formula & symmetry & case & method & energy of formation [eV/atom] \\
\hline
ReClF$_{4}$ & #8 & - & r2SCAN+rVV10 & -2.0 \\
iridium monophosphide (IrP) & #194 & no spin & PBE & -0.3 \\
ThMgNi$_{4}$ & #216 & - & r2SCAN & -0.3 \\
Y$_{2}$Au$_{4}$ZnIn & #166 & - & r2SCAN & -0.7 \\